rhombohedral Mg₃TiRh₄ intermetallic in R-3m, no. 166, neutral Rh-on-Ti antisite, 32-atom cell, from the pure elements | BLYP (remark: doubtful: it includes the strain energy of another functional's geometry) | formation energy E_f 2.9 eV
rhombohedral cadmium zinc telluride (Cd₂Zn₅Te₇) in R3m, no. 160, neutral Te-site vacancy (site 2 of 7), 42-atom cell, from the pure elements | r2SCAN+SOC (remark: doubtful: it includes the strain energy of another functional's geometry) | formation energy E_f 3.3 eV
rhombohedral MnCr₂GeSe₆ in R3, no. 146, neutral Cr-site vacancy (site 2 of 2), 30-atom cell, from the pure elements | r2SCAN+rVV10 (remark: doubtful: it includes the strain energy of another functional's geometry) | formation energy E_f 2.5 eV
Cs2FeNiC6N6 in Fm-3m, neutral N-on-C antisite, 32-atom cell, from the pure elements | r²SCAN | formation energy E_f 1.5 eV
cubic Ta₃Ru intermetallic in Pm-3n, no. 223, neutral N interstitial, 32-atom cell, Ta-rich | GGA-PBEsol | formation energy E_f 0.0 eV
tetragonal yttrium copper germanide (YCu₆Ge₂) in P4/mmm, no. 123, neutral Y-site vacancy, 36-atom cell, from the pure elements | HSE06 (remark: doubtful: it includes the strain energy of another functional's geometry) | formation energy E_f 4.2 eV
orthorhombic InGa₄P₄Sb in Imm2, no. 44, neutral Ga-on-P antisite (next to 4 Ga), 30-atom cell, from the pure elements | LDA (remark: doubtful: it includes the strain energy of another functional's geometry) | formation energy E_f 1.9 eV
AgCu2 in I4/mmm, neutral Cu vacancy, 27-atom cell, Cu-rich | AM05 (remark: doubtful: it includes the strain energy of another functional's geometry) | formation energy E_f 1.0 eV
orthorhombic NbRu₄CuAl₄ intermetallic in Amm2, no. 38, neutral Al-on-Ru antisite (next to 4 Al, 4 Nb and 6 Ru), 40-atom cell, from the pure elements | GGA-PBEsol | formation energy E_f 1.2 eV
monoclinic Ge₃Si₁₃ in C2, no. 5, neutral Ge-site vacancy (site 2 of 2), 48-atom cell, Ge-rich | SevenNet-0 (machine-learned potential) | formation energy E_f 2.3 eV
MgPd3P in P-1, neutral Pd-on-P antisite, 30-atom cell, from the pure elements | optB88-vdW (remark: doubtful: it includes the strain energy of another functional's geometry) | formation energy E_f 1.5 eV
cubic RbMgCl₃, neutral Cl-site vacancy, 40-atom cell, from the pure elements | r2SCAN+rVV10 | formation energy E_f 5.0 eV
tetragonal rubidium calcium magnesium antimonide (Rb₂CaMgSb₂) in P-4m2, no. 115, neutral Mg-on-Ca antisite, 24-atom cell, from the pure elements | HSE06 (remark: doubtful: it includes the strain energy of another functional's geometry) | formation energy E_f 0.8 eV
monoclinic copper germanide (Cu₅Ge) in C2/m, no. 12, neutral Cu-on-Ge antisite, 36-atom cell, Cu-rich | PET-OMat-S (machine-learned potential) | formation energy E_f 0.0 eV
trigonal Hf₄ZrS₆Se₄ in P3m1, no. 156, neutral Se-on-S antisite (site 1 of 6), 45-atom cell, from the pure elements | rVV10 | formation energy E_f 0.6 eV
BiAsSe3, neutral Se vacancy (next to 3 As) in a sheet, 45-atom cell, from the pure elements | r²SCAN (remark: doubtful: it includes the strain energy of another functional's geometry) | formation energy E_f 1.7 eV